Calculated properties

1. Sr2NbO4 in I4/mmm: DFT (PBEsol) shear modulus 65 GPa, Young's modulus 170 GPa
2. Pt2InTe3 in P-3m1: DFT (r2SCAN) energy of formation -0.50 eV/atom
3. Mg3Se2S in Cc: r2SCAN+rVV10 lattice thermal conductivity in its best direction at 300 K by the Boltzmann equation in r2SCAN 13.39 W/(m K), rise in the lattice thermal conductivity in r2SCAN with dispersion forces at 300 K with one isotope of each element 4.7 %
4. orthorhombic SrZrO3 in Pnma: Boltzmann equation in r2SCAN share of the lattice thermal conductivity that is tunnelling between modes at 300 K by the Boltzmann equation in r2SCAN 15.52 %, ratio of the best direction's lattice thermal conductivity to the worst's at 300 K by the Boltzmann equation in r2SCAN 1.06, lattice thermal conductivity in its worst direction at 300 K by the Boltzmann equation in r2SCAN 3.67 W/(m K), mean width of the phonons, as a share of their frequency, in r2SCAN at 300 K 3.2 %, mean lattice thermal conductivity in r2SCAN at 300 K 3.76 W/(m K); vs experiment: thermal conductivity = 0.0226 W/(cm K), or 2.26 W/(m K) (ceramic, 298.2 K, 88% dense)